Calculated properties

| crystal | functional | remark | solute segregation energy from the preferred site in bulk iridium (negative for binding) [eV] |
|---|---|---|---|
| Sn diffusion along the Σ5 (210)[001] symmetric tilt grain boundary in fcc Ir | r²SCAN | this method missed its lab check | -1.00 |